First-principles data

Q: What does r²SCAN give for one extra Ga atom in molybdenum silicide (MoSi2) (space group #139) (having taken the site of one Si, which it pushed off)?
A: The Ga site moment, m(Ga) is 0 Bohr magnetons, the relaxation volume is 21.1 Å³, the minimum Ga-Si distance is 2.48 angstrom and the minimum Ga-Mo distance is 2.59 angstrom.